Crystal & Space group & Theory & Absolute value of the nuclear quadrupole coupling constant of aluminum [MHz] & Position of the highest-frequency peak in the aluminum NQR spectrum [MHz] \\
\hline
ScAu2Al & P63/mmc & r2SCAN & 13.9 & 4.17 \\